Computed values

Crystal & Symmetry & Method & E_f [eV/atom] \\
\hline
scandium titanium nitride Sc3TiN4 & Pm-3m, #221 & SevenNet-0 (machine-learned potential) & -1.9 \\
intermetallic VCo2Ni & R-3m, #166 & SevenNet-0 (machine-learned potential) & -0.2 \\
Zr3CN2 & I4/mmm & PBEsol & -1.7 \\
hafnium vanadium hydride HfV2H4 & I41/a, #88 & BLYP & -0.3 \\